## hexagonal RbAlPH (P6_3mc), (0001)-plane biaxial strain: +3%, cell clamped out of plane
B3LYP+SOC results
calculated smallest valence-to-conduction band gap at the same k-point: 3.445 eV
E_strain: 13.84 meV per atom
mean biaxial stress (tension positive): 3.075 GPa

## hexagonal TiNbGe (P-62m)
HSEsol results
calculated band gap Eg: 0.00 eV

## monoclinic Fe3Co2Pd (P2/m)
r²SCAN results
remark: doubtful: it relaxed to a cell whose proportions differ from the given one's by over 8%
total magnetic moment per atom: 2.21 μ_B/atom

## CaNi2As2 (P-3m1)
PET-OMat-S (machine-learned potential) results
E_f: -0.59 eV atom⁻¹

## orthorhombic Zr2TaNbGe2 (Immm), +3% equibiaxial strain in (001)
GGA-PBEsol results
softest optical mode frequency at q = 0 (negative if unstable): 105.7 cm⁻¹

## rhombohedral Ca2LaNbO6 (R3), -1% equibiaxial strain in (0001)
GAM results
direction-averaged optical dielectric constant: 4.442
mean long-wavelength refractive index: 2.108
signed birefringence (nε − nω): -0.044

## SnSi4C5 (I-4)
GFN1-xTB (tight binding) results
calculated smallest valence-to-conduction band gap at the same k-point: 2.383 eV

## tetragonal LuCuOTe (P4/nmm)
HSE results
single-crystal elastic constant C13: 49.65 GPa
single-crystal elastic constant C33: 117.1 GPa
single-crystal elastic constant C44: 24.47 GPa
VRH Poisson's ratio: 0.305
aggregate compressional wave velocity VP: 3.873 km/s
polycrystalline transverse sound velocity: 2.050 km/s